First-principles data

Formula & Space group & Functional & Result \\
\hline
rhombohedral antimony telluride & - & r2SCAN+rVV10 & band centre from the valence band top (filled shells, Te 5p) -2.92 eV \\
BaI₆RbU & No. 163 & r2SCAN+U & band centre from the valence band top (filled shells, U 5f) -0.07 eV; electrons per atom (filled shells, I 5p) 5.5; band centre from the valence band top (filled shells, I 5p) -2.34 eV \\
AgAlBr₃Cl & No. 1 & r2SCAN+rVV10 & band centre from the valence band top (filled shells, Cl 3p) -2.62 eV \\
PSScSe₃ & No. 2 & r2SCAN+rVV10 & band centre from the valence band top (filled shells, S 3p) -3.11 eV \\
Ga3V8Mo4S24 & P1 & r2SCAN & band centre from the valence band top (filled shells, Mo 4d) -2.84 eV; electrons per atom (filled shells, S 3p) 4.5; band centre from the valence band top (filled shells, S 3p) -3.47 eV \\
CeI₆K₂ & No. 148 & r2SCAN+rVV10 & band centre from the valence band top (filled shells, I 5p) -1.01 eV \\
GeK₂NpTe₄ & No. 10 & r2SCAN+rVV10 & band centre from the valence band top (filled shells, Ge 4s) -6.56 eV; electrons per atom (filled shells, Ge 4p) 2.0; electrons per atom (filled shells, Te 5s) 1.7; band centre from the valence band top (filled shells, Te 5s) -10.28 eV; electrons per atom (filled shells, Te 5p) 4.6; band centre from the valence band top (filled shells, Te 5p) -1.73 eV \\
LaS₆ScY₂ & No. 146 & r2SCAN+rVV10 & band centre from the valence band top (filled shells, S 3p) -1.59 eV \\
Br₂CsTl & No. 166 & r2SCAN+rVV10 & band centre from the valence band top (filled shells, Br 4p) -1.19 eV \\
CeCl₆HgK & No. 163 & r2SCAN+rVV10 & band centre from the valence band top (filled shells, Hg 5d) -7.28 eV; electrons per atom (filled shells, Cl 3p) 5.5; band centre from the valence band top (filled shells, Cl 3p) -3.67 eV \\
KAuNpS3 & Cmcm & r2SCAN+rVV10 & band centre from the valence band top (filled shells, Np 5f) -0.74 eV; electrons per atom (filled shells, S 3p) 4.6; band centre from the valence band top (filled shells, S 3p) -2.60 eV \\
Ge8Te7Se & R3m & r2SCAN+rVV10 & band centre from the valence band top (filled shells, Te 5p) -3.26 eV; electrons per atom (filled shells, Se 4p) 4.3; band centre from the valence band top (filled shells, Se 4p) -3.63 eV \\
BrCl₂U & No. 63 & r2SCAN+rVV10 & band centre from the valence band top (filled shells, Cl 3p) -4.81 eV \\
Mg₃SnTe₄ & No. 121 & r2SCAN+rVV10 & band centre from the valence band top (filled shells, Te 5p) -2.84 eV \\
AsBa₂InS₅ & No. 36 & r2SCAN+rVV10 & band centre from the valence band top (filled shells, In 5s) -6.30 eV; electrons per atom (filled shells, In 5p) 1.6; electrons per atom (filled shells, S 3p) 4.9; band centre from the valence band top (filled shells, S 3p) -1.94 eV \\
As₂BCs₂Na & No. 12 & r2SCAN+rVV10 & band centre from the valence band top (filled shells, As 4p) -1.55 eV \\
Cl₄MgRbTl & No. 11 & r2SCAN+rVV10 & band centre from the valence band top (filled shells, Cl 3p) -1.51 eV \\
BGSe & No. 7 & r2SCAN+rVV10 & band centre from the valence band top (filled shells, Se 4p) -2.09 eV \\
LiNa₃Te₆Th₂ & No. 12 & r2SCAN+rVV10 & band centre from the valence band top (filled shells, Te 5p) -1.32 eV \\
Cl₃CsIn₂ & No. 26 & r2SCAN+rVV10 & band centre from the valence band top (filled shells, Cl 3p) -3.15 eV \\
CsGdMnTe₃ & No. 63 & r2SCAN+rVV10 & band centre from the valence band top (filled shells, Mn 3d) -2.84 eV; electrons per atom (filled shells, Te 5s) 1.8; band centre from the valence band top (filled shells, Te 5s) -10.24 eV; electrons per atom (filled shells, Te 5p) 4.8; band centre from the valence band top (filled shells, Te 5p) -1.69 eV \\
AgAs₃S₅ & No. 12 & r2SCAN & band centre from the valence band top (filled shells, S 3p) -3.31 eV \\
Br₆KMgTl & No. 163 & r2SCAN+rVV10 & band centre from the valence band top (filled shells, Br 4p) -1.10 eV \\
Br₈CeCsZn₂ & No. 148 & r2SCAN+U & band centre from the valence band top (filled shells, Zn 3d) -6.05 eV; electrons per atom (filled shells, Br 4p) 5.5; band centre from the valence band top (filled shells, Br 4p) -1.92 eV \\